First-principles data

Task: estimate the transition-state theory on r2SCAN+rVV10 result for the reaction O-H* + Hf(OiPr)4 → O-Hf(OiPr)3* + iPrOH (Hf(OiPr)4 = tetraisopropoxohafnium) on a-SiO₂ slab with 4.1 surface OH per nm² (surface cell area 1.45 nm², p = 10 Pa) (remark: not checked against measurements; one patch of a glass that a learned potential made; the slab has a lower form).
Answer: Arrhenius activation energy for product desorption into the gas phase at 250 °C 0.85 eV, log10 of the pre-exponential factor for product desorption in s⁻¹ at 250 °C 17.6 and base-10 logarithm of the product desorption rate constant in s⁻¹ at 250 °C 9.4

Task: estimate the transition-state theory on r2SCAN+rVV10 result for the reaction N-H* + SiMe2(nOct)(NMe2) → N-SiMe2(nOct)* + HNMe2 (SiMe2(nOct)(NMe2) = (dimethylamino)dimethyl(octyl)silane) on amorphous Si₃N₄ surface with 4.3 NH₂ nm⁻² and 4.3 NH nm⁻² (surface cell area 2.33 nm², p = 10 Pa) (remark: not checked against measurements; its edge-sharing tetrahedra may be unusually reactive; one patch of a glass that a learned potential made; the slab has a lower form).
Answer: Arrhenius activation energy for product desorption into the gas phase at 250 °C 0.43 eV, log10 of the pre-exponential factor for product desorption in s⁻¹ at 250 °C 16.9 and base-10 logarithm of the product desorption rate constant in s⁻¹ at 250 °C 12.8

Q: What does transition-state theory on ωB97M-V//r2SCAN+rVV10 give for the reaction O-H* + Hf(NMe2)4 → O-Hf(NMe2)3* + HNMe2 (Hf(NMe2)4 = tetrakis(dimethylamido)hafnium) on amorphous HfO2 with 6.7 OH per nm² (1.19 nm² cell, gas at 10 Pa) (remark: not checked against measurements; one patch of a glass that a learned potential made; with estimated vibrations)?
A: The Arrhenius activation energy for product desorption into the gas phase at 250 °C is 0.96 eV and the base-10 logarithm of the product desorption rate constant in s⁻¹ at 250 °C is 10.0.